Crystal	Space group	Case	Functional	Remark	Result
MoOF4 + HCOOH → MoO(HCOO)F3 + HF (gas-phase protonolysis)	-	-	r2SCAN-D4//ωB97X-D3(BJ)	the same calculation in ωB97M-V missed its lab check on transition metals' reaction enthalpies	ΔrH(298 K) 22.7 kJ mol⁻¹
Si (silicon)	-	Au at a substitutional site (Au_Si), charge state -1	r2SCAN	rough, as its electronic state depends on the k-points; sensitive to a small gap between the defect's levels	Au–Si bond-stretching stiffness for each of the 3 Si atoms closest to Au 7.0 eV/Å²; spring constant along the line from gold to the 4th closest silicon atom 6.5 eV/Å²
gas-phase reaction MoCl3I⁻ → MoCl2I + Cl⁻	-	-	ωB97M-V//ωB97X-D3(BJ)	not checked against measurements	0 K dissociation energy 2.79 eV
AlN(10-10) surface with each top-layer Al capped by one NH2 and each top-layer N by one H	-	band of the N-H stretch of hydrogen-bonded NH bonded to Al and Hf (one mode per cell) at the reacting site after the step N-H* + HfCl4 → N-HfCl3* + HCl, lateral cell size 0.9 nm²	r2SCAN+rVV10	noisy force constants; the product may have lower forms	harmonic wavenumber 3203 1/cm; harmonic band position after H → D exchange 2341 1/cm
hydroxylated α-Al2O3(0001) termination with 15.3 μ-OH/nm²	-	Mo atom (in Cl4Mo; bonded to 4 Cl, and to O of the surface) of the adsorbed product of the step O-H* + MoCl5 → O-MoCl4* + HCl, coverage = 0.73/nm2	r2SCAN ΔSCF on r2SCAN+rVV10 geometries	its lab check passed, but had no case like this; its calibration, in a metal, may not carry over; the product may have lower forms; less sure, as electrons probably drifted into a level that the hole pulls down; about the mean of a spin-split line; functionals disagree widely; less sure for a transition metal in a compound	Mo 3d5/2 binding energy (referenced to the vacuum level of the adsorbate-free surface, calibrated to one measured line) 235.99 eV
a-In–Ga–Zn–O with cation ratio In:Ga:Zn = 2:1:1	-	Zn atom (neighbours O at 1.90, 1.91 and 2.02 Å; H at 1.70 Å; nearest metal In at 2.97 Å; 1.7 Å from the defect) at an O vacancy holding one H (charge +1; as H on metal; the missing O was bonded to 3 In and 1 Zn; nearest metals Zn at 1.9 Å, In at 2.2 Å, In at 2.4 Å, In at 2.6 Å and In at 3.5 Å)	HSE06 ΔSCF on r2SCAN geometries	not checked against measurements; a learned potential made the glass; without the cell's charged background, about 0.2 eV higher per unit of positive charge	Zn 2p core-level binding energy shift relative to the Zn average in the defect-free film 0.42 eV
gas-phase reaction TaCl4(NMe2) → TaCl4 + NMe2	-	-	ωB97M-V//PBE0-D3(BJ)	not checked against measurements	bond strength as the dissociation enthalpy at T = 298 K 296.7 kJ mol⁻¹; ΔG (298 K, 1 bar) 242 kJ mol⁻¹; ΔG (500 K, 1 bar) 205 kJ mol⁻¹; ΔG (700 K, 1 bar) 169 kJ mol⁻¹
InGaZnO4 (amorphous)	-	Ga atom (bonded to 5 O; 3.98 Å from the defect) at interstitial H (charge -1; as H on metal; nearest metals Zn at 1.6 Å, In at 1.9 Å, Zn at 2.6 Å, Ga at 3.0 Å and In at 3.3 Å)	LAK on r2SCAN geometries	such values missed their lab check; a learned potential made the glass; usually not the lowest form at this charge; the sign means little, as η is near 1	⁷¹Ga quadrupole coupling C_Q (eQV_zz/h) -13.3 MHz
gas-phase reaction WMeF5 → WF5 + Me	-	-	CCSD(T)//PBE0-D3(BJ)	-	bond strength as the dissociation enthalpy at T = 298 K 196.4 kJ mol⁻¹
near-interface regular Hf–O bond, a-HfO2 on a-In3GaZn2O8	-	1.7 Å into the amorphous HfO2 from interface 1, total charge 0, reaction: among the atoms of Hf-O + H2, a step that breaks Zn-O and H-H and forms In-H, Zn-O and O-H	HISS	one path at one site in one model; not checked against measurements	reaction energy -0.23 eV
monoclinic zirconium dioxide	-	substitutional Mo impurity at the Zr site (Mo_Zr), total magnetic moment 2 μB for q = 0 and 3 μB for q = -1	HSE06	the host also self-traps holes; such energies were too low in their lab check	vertical photoluminescence energy for hole capture at charge -1 2.62 eV; vertical optical transition energy for hole ionization at q = 0 5.28 eV
Br atom transfer from adsorbed SiBr3 to the Si-terminated Mo3Si(110) surface, leaving SiBr2*	-	-	harmonic transition-state theory on RPBE//rev-vdW-DF2	-	log₁₀ of the forward rate constant kf (s⁻¹) at 200 °C 10.4; log₁₀ of the forward rate constant kf (s⁻¹) at 300 °C 10.8; log₁₀ of the forward rate constant kf (s⁻¹) at 400 °C 11.1; log10 of the reverse rate constant in s⁻¹ at 300 °C, per site at unit coverages 10.5
cubic RuAl (ruthenium aluminide)	Pm-3m	tensile axis [111], superimposed isotropic tension held at 2 GPa, remaining stresses relaxed, with the hydrostatically expanded crystal as the stress and strain reference	r2SCAN	run without spin, though a magnetic state lies lower at the highest stress	true tensile stress at 1% strain 3.10 GPa; true tensile stress at 2.5% strain 7.19 GPa; true tensile stress at 5% strain 12.8 GPa; true tensile stress at 7.5% strain 17.1 GPa; true tensile stress at 10% strain 20.2 GPa; true tensile stress at 12.5% strain 22.2 GPa
amorphous HfO2 surface with an OH density of 6.7 nm⁻²	-	reaction C3H9Si* + H2 → C3H10Si + H* at a full inhibitor layer of (dimethylamino)trimethylsilane (bound by SiMe3(NMe2) + H* → SiC3H9* + C2H7N; 2.5 per nm²), 1.19 nm² surface unit cell, gas-phase pressure of 10 Pa	transition-state theory on rev-vdW-DF2//r2SCAN+rVV10	r2SCAN+rVV10 missed its lab check on layers' densities and losses; one patch of a glass that a learned potential made; with estimated vibrations	log10[k(250 °C)/s⁻¹] for the adsorbed precursor state reacting -13.3
splitting of surface-bound PF into adsorbed fluorine and phosphorus atoms on Ru(0001)	-	-	rev-vdW-DF2	-	breaking F-P bond distance at the TS 2.16 Å; ν‡ (magnitude of the imaginary frequency, fixed slab) 139 1/cm; total net Bader charge of the adsorbed species in the TS geometry -0.47 e; E_ZPE(TS) − E_ZPE(IS) -0.04 eV
AlCl3 adsorbate on β-phase Si3N4(0001) with 6.0 Cl and 6.0 NH per nm²	-	undissociated, 0.67 molecules/nm²	ωB97M-V//r2SCAN+rVV10	not checked against measurements; counts from the monomer, though the vapour can be largely dimers	adsorption energy, defined as E(adsorbate/surface) − E(surface) − E(free adsorbate) -0.52 eV